formula	symmetry	system	functional	remark	result
PbSi7C2Ge6	Imm2	-	MACE-MPA-0 (machine-learned potential)	-	volume 19.5 Å³ per atom
GeSiO4	Cmmm	-	r2SCAN	without LO-TO splitting	highest zone-center phonon 906 cm⁻¹
PbBrI	C2/m	-	HSE06	-	theoretical band gap 3.14 eV
orthorhombic Ba$_2$Tl$_2$O$_5$	Ima2	-1.2% biaxial strain in the (001) plane	HSE06	-	energy relative to the unstrained cell 2.215 meV/atom; mean in-plane stress, positive in tension -1.694 GPa
cubic Co$_3$Al	Fm$\bar{3}$m	-	AM05	-	density of states within about 0.2 eV of the Fermi level 1.253 states/eV per atom; mean Fermi velocity 2.086 10⁵ m/s; spin polarisation near the Fermi level -65.13 %; largest spin moment on one atom 1.731 μB
tetragonal ordered Rb$_{0.5}$K$_{0.5}$MgSb	P4mm	-	r2SCAN	-	volume 33.2 Å³ per atom
tetragonal RbMgH$_2$F	P4/mmm	+2.25% uniaxial strain along [110]	r2SCAN	-	static dielectric constant 8.6
KNaPH	P3m1	-	MACE-MPA-0 (machine-learned potential)	without LO-TO splitting	highest zone-center phonon 1983 cm⁻¹